Simulation summary

formula & symmetry & system & functional & remark & result \\
\hline
Mn3CoNi8 & P4/mmm, tetragonal & - & MEAM (force field) & - & elastic stiffness coefficient c44 92.22 GPa \\
zincblende MgSe & - & - & LDA & - & polycrystalline Poisson's ratio ν (Hill average) 0.362; aggregate compressional wave velocity VP 4.606 km/s; aggregate shear-wave velocity VS 2.144 km/s; Debye temperature ΘD from the average sound velocity 244.8 K \\
AuSn & P3m1, trigonal & - & PBE & - & electronic density of states near the Fermi level (within about 0.4 eV) 0.406 states/eV per atom \\
Nb5Si3 & P63/mcm, hexagonal & -3% biaxial strain in the (11-20) plane, other dimensions held & LDA & doubtful: the average over energy may be far from the value at the Fermi level itself, and can even change the other way & electronic density of states near the Fermi level (within about 0.4 eV) 0.661 states/eV per atom \\